* ordered Cs2Mg0.5Cd0.5Si (C2/m): PET-MAD-S 1.6+D3(BJ) (machine-learned potential) atomic volume 40.3 Å³ per atom
* Li2Sn3PbTe6 (C2/m), on the lattice of Li2Sn3GeTe6: TASK density of states within about 0.4 eV of the Fermi energy 0.310 states/eV per atom
* tetragonal CaWO4, +6.75% shear strain between [110] and [001]: r²SCAN calculated minimum vertical band gap 4.471 eV
* C2H8MnN2O4Te2 (P2_1/c), at 8 GPa: N12 harmonic mean of the directional hole effective masses 0.764 m_0, maximum local spin moment 4.359 μB
* Fe3In (P6_3/mmc), spins parallel: GGA-PBEsol atomic volume 13.3 Å³ per atom
* AlIn2Sb3 (Imm2), -2% uniaxial strain along [100]: GGA-PBEsol atomic volume 25.3 Å³ per atom
* AgGaSe2 (Ibam): LDA calculated energy band gap 0.81 eV; vs observed: AgGaSe2 (I-42d): band gap = 1.8 eV
* ordered Mg0.4Cd0.6S0.6Te0.4 (R3m): GGA-PBEsol (remark: without LO-TO splitting) ω_max(Γ) 362 cm-1
* stannite Cu2MnSnS4, -1% uniaxial strain along [001]: GGA-PBEsol atomic volume 19.6 Å³ per atom
* Ti3GaC (Pm-3m): GGA-PBEsol E_f -0.70 eV per atom
* WSBr4 (P-1), at 2 GPa: LDA calculated minimum vertical band gap 1.206 eV
* SbScSeTe2 (R3m): rev-vdW-DF2 atomic volume 28.7 Å³ per atom
* Co3Ni3Ge2Si4 (Pm), +2.25% shear strain between [100] and [010]: r²SCAN density of states within about 0.4 eV of the Fermi energy 0.498 states/eV per atom, E(ε) − E(0) 2.223 meV atom⁻¹, shear stress 2.714 GPa
* CaTlO3 (Pm-3m): SCAN E_f -1.25 eV per atom
* BaScAuTe3 (Cmcm): HSE E_f -1.32 eV per atom
* Ag6CdGe (P4/mmm): GGA-PBEsol lowest zone-center optical phonon frequency (negative if imaginary) 71.76 cm-1